First-principles data

Gd2 Pt5 Si2 (P4/mmm) / PBEsol / softest optical mode frequency at q = 0 (negative if unstable): 70.80 cm-1
Cl1 Co1 Se1 (C2/m) / PBEsol+DMFT / largest persistent d-electron local moment in the paramagnet: 0.041 Bohr magnetons / largest instantaneous d-electron local moment: 1.329 Bohr magnetons
Nd1 Ni4 Sn1 (Cmmm) / r2SCAN / calculated band-gap energy: 0.0 eV
Bi2 O2 S1 (Pnnm), at a pressure of 6 GPa / HSE06 / calculated band-gap energy: 1.5 eV
P1 Ta1 (I4$_1$md), uniaxially strained by -2% along [001] / r2SCAN+rVV10 / ΔE vs. the undeformed cell: 4.818 meV/atom / axial stress under uniaxial loading (tensile positive): -5.126 GPa
L12 VPt$_3$, +3% biaxial strain parallel to (001) / LDA (VWN) / magnetic moment per atom: 0.3 Bohr magnetons per atom; vs expt.: unstrained VPt3 (Cu3Au type, Pm-3m): saturation moment per atom 0.0253 μB (atomically ordered)
Al1 Cu1 Rh2 (P2/m), in the unit cell of Ni$_2$CuAl / r2SCAN / electronic density of states near the Fermi level (within about 0.2 eV): 0.456 states/eV per atom
Mn8 N1 (Fm$\bar{3}$m) / MACE-MPA-0 (machine-learned potential) (remark: without LO-TO splitting) / highest-frequency Γ mode without LO–TO splitting: 545 cm-1
LaY2ScP4 (Imma), -1.5% biaxial strain in the (001) plane / SOGGA11 / ΔE vs. the undeformed cell: 5.908 meV/atom / mean biaxial stress (tension positive): -2.577 GPa
ordered Al$_{0.25}$In$_{0.5}$Ga$_{0.25}$P$_{0.75}$Sb$_{0.25}$ (Pm), +0.8% biaxial strain parallel to (001) / B3LYP / calculated band-gap energy: 1.5 eV
CdCN2 (P63/mmc) / PET-OMat-S (machine-learned potential) / VRH shear modulus G: 26.48 GPa / E$_{VRH}$: 72.09 GPa / single-crystal elastic constant C11: 110.9 GPa / single-crystal elastic constant C12: 53.39 GPa / single-crystal elastic constant C13: 68.48 GPa / single-crystal elastic constant C33: 225.5 GPa
U3RuRh2Sn3 (P-6), +1% biaxial strain in the (0001) plane / PBEsol / calculated band-gap energy: 0.0 eV
Ge1 La1 Mn2 Si1 (I4mm), AFM, alternating (100) planes / mBEEF / magnetic moment per atom: 0.0 Bohr magnetons per atom
Ag2ZnF4 (Aem2) / PBEsol / mass per unit volume: 5.621 g/cc / mean nearest-neighbour distance: 2.028 angstrom / lattice parameter a: 7.164 angstrom / length of lattice vector b: 6.288 angstrom / c lattice constant: 9.368 angstrom / average F-site bond length (first coordination sphere): 2.078 angstrom
Cl3 F3 Ge1 Si1 (C2/m) / HSE06+D3 / calculated band-gap energy: 6.4 eV
ordered MoReS$_{2.5}$Te$_{0.5}$Se (Pm), uniaxially strained by +1.5% along [100] / r2SCAN+D3(BJ) / longest Mo bond length in the first coordination shell: 2.722 angstrom / mean transverse normal strain: -0.267 %
Ca1 I6 Sr2 (C2/m) / r2SCAN+D3(BJ) / calculated band-gap energy: 4.0 eV
Co1 Li1 Se2 (R$\bar{3}$m) / PET-OMat-S (machine-learned potential) / atomic volume: 17 Å^3/atom
Ca1 Cu3 O4 (Cmmm), uniaxially strained by -1% along [010] / HSE06 (remark: doubtful) / magnetic moment per atom: 0.1 Bohr magnetons per atom
Ba2 O6 Pd1 Zr1 (Fm$\bar{3}$m) / HSE06 / formation energy: -2.5 eV per atom
cubic BaTiO$_3$ (Pm$\bar{3}$m) / PBEsol / VRH shear modulus G: 116.7 GPa / E$_{VRH}$: 287.9 GPa / single-crystal elastic constant C11: 319.3 GPa / single-crystal elastic constant C12: 110.8 GPa / single-crystal elastic constant C44: 125.8 GPa; vs expt.: Young's modulus 120 GPa (cubic, ceramic, above Tc), C11 214 GPa (cubic), C12 140 GPa (cubic), C44 119 GPa (cubic); BaTiO3 (tetragonal, P4mm): shear modulus 67 GPa (polycrystal, 293 K)
Ag1 Al1 Ge1 S4 (I$\bar{4}$), uniaxially strained by -2% along [001] / PBEsol / atomic volume: 22 Å^3/atom
BaSr2RhO5 (Immm) / PBEsol+DMFT / largest persistent d-electron local moment in the paramagnet: 0.432 Bohr magnetons / largest instantaneous d-electron local moment: 1.378 Bohr magnetons / mass enhancement factor: 1.463
Fe1 Li1 Se2 (P6$_3$mc) / PBEsol / magnetic moment per atom: 0.2 Bohr magnetons per atom